Calculated properties

compound	space group	case	theory	remark	result
Sr2LaRuO6	R-3	-	optB88-vdW	doubtful: the gap is so narrow that the bands may be inverted	average electron effective mass 0.77 mₑ
Mg3P2	Pn-3m	(111) face, 10.4 Å film	r2SCAN	-	electron affinity 2.54 eV
Fe3NiAsP	Pmn21	-	r2SCAN	doubtful: it includes the strain energy of another functional's geometry	ΔH_mix relative to Fe3NiP2 (Pmn21) and Fe3NiAs2 (Pmn21) 2.172 meV atom⁻¹
Al2TeSe	R3m	-	PBE+D3(BJ)	-	heat of formation -0.44 eV per atom
CuGaTe2	R-3m	substitutional lead on the copper site (Pb_Cu), 1 in 7	PBE	-	N(E) within ~0.4 eV of EF 0.520 states/eV per atom
zinc-blende GaBi	-	(110) face, 13.4 Å film	r2SCAN	-	ionisation energy 4.14 eV
Mo2SeTe3	P-6m2	neutral missing molybdenum atom (V_Mo) (site 1 of 3), 36-atom cell	rev-vdW-DF2	doubtful: the moment doesn't fit the electron count, so bands are partly filled on this k-mesh	M_tot per cell 0.511 Bohr magnetons; maximum spin magnetic moment on a single atom 0.042 Bohr magnetons
Ga2Al2SbAs3	Pm	-	PBE	-	cell volume per atom 25.1 Å³ per atom
Ge3Si	P-4m2	neutral Si vacancy, 32-atom cell	PBEsol	doubtful	M_tot per cell 0.367 Bohr magnetons; maximum spin magnetic moment on a single atom 0.012 Bohr magnetons
GaAlP2	P1	neutral P vacancy (site 2 of 4), 32-atom cell	LDA	doubtful	M_tot per cell 0.309 Bohr magnetons; maximum spin magnetic moment on a single atom 0.035 Bohr magnetons
CdZnO2	P-4m2	substitutional aluminum on the zinc site (Al_Zn), 1 in 8	PBEsol	doubtful	substitution energy -3.84 eV
Sb2Se2Te	R3m	isolated sheet, 3 layers	HSE06@PBE	-	calculated bandgap energy 0.26 eV
MgZn5S3Te3	Pm	Cu substituting for Zn (site 2 of 5), 1 in 10	r²SCAN+rVV10	doubtful: it includes the strain energy of another functional's geometry	substitution energy 1.07 eV
NaYS2	R-3m	(11-20) face, 4.0 Å film	PET-OMAD-S (machine-learned potential)	-	surface energy 0.72 J/m2
Co2Pd	Immm	-	PBEsol	-	cell volume per atom 11.9 Å³ per atom
CoSn2	I4/mcm	(101) surface, 10.4 Å film	MACE-MPA-0 (machine-learned potential)	-	surface energy 0.78 J/m2